Calculated properties

Calculations on the band of the Si-H stretch of SiH bonded to three Si (the higher in wavenumber of 2 such; 2 modes per cell) at the reacting site after the step Si-H* + Hf(NEtMe)4 → Si-Hf(NEtMe)3* + HNEtMe on H-passivated Si(111) surface with one H bonded to each top-layer Si (in-plane cell area of 1.2 nm²) with rev-vdW-DF2 (remark: the product may have lower forms) yield an intensity-weighted average harmonic wavenumber of 2119 cm-1.